{"compound": "Cs2SnF6", "space_group": "Fm-3m", "method": "r²SCAN", "ΔE_f [eV atom⁻¹]": -3.00}
{"compound": "BiMn2Na3O6", "space_group": "C2", "system": "(001) in-plane biaxial strain of +2.25%, no out-of-plane cell relaxation", "method": "EV93", "CBM effective mass [mₑ]": 1.71}
{"compound": "Ag6Ta7", "space_group": "R-3m", "method": "N12", "ΔE_f [eV atom⁻¹]": 0.48}
{"compound": "AgCu5Ni2", "space_group": "Pmm2", "system": "-2% [100] uniaxial strain", "method": "r2SCAN+rVV10", "theoretical band gap E_g [eV]": 0.00}
{"compound": "ordered K0.5Na0.5SrCl3", "space_group": "R3", "system": "+1.5% [11-20] uniaxial strain", "method": "HSE06", "remark": "doubtful", "hole eff. mass (directional harmonic avg.) [mₑ]": 1.672}
{"compound": "Ag5BiO5", "space_group": "C2/m", "system": "ε_biax = -0.8% in the (001) plane", "method": "r²SCAN", "density of states within about 0.4 eV of the Fermi energy [states/eV per atom]": 0.297, "E(ε) − E(0) [meV per atom]": 1.019, "average in-plane stress (tensile positive) [GPa]": -1.118}
{"compound": "WAs", "space_group": "P4/nmm", "system": "on the lattice of WSi", "method": "MACE-MPA-0 (machine-learned potential)", "B_0 [GPa]": 468}
{"compound": "COSe", "space_group": "R3m", "system": "ε_biax = +1.5% in the (10-10) plane", "method": "rVV10", "remark": "without LO-TO splitting", "top zone-centre optical mode [1/cm]": 1913}
{"compound": "RaMnTeO6", "space_group": "P312", "method": "AK13", "magnetic moment per atom [μ_B/atom]": 0.33}
{"compound": "ordered Cd0.5Hg0.5S0.5Se0.5", "space_group": "P3m1", "method": "PBEsol", "mean atomic volume [Å³/atom]": 26.9}
{"compound": "CoNb5Ta4", "space_group": "P4/mmm", "method": "SevenNet-l3i5 (machine-learned potential)", "elastic constant C44 [GPa]": 9.05, "Poisson's ratio ν_H in the Hill approximation": 0.451, "aggregate compressional wave velocity V_P [km s⁻¹]": 4.220, "transverse acoustic velocity v_T in polycrystalline form [km s⁻¹]": 1.262, "θ_D from elastic constants [K]": 164.6}
{"compound": "GePb5C5Sn", "space_group": "Pmm2", "method": "HSE06", "remark": "doubtful: it includes the strain energy of another functional's geometry", "ΔE_f [eV atom⁻¹]": 1.27}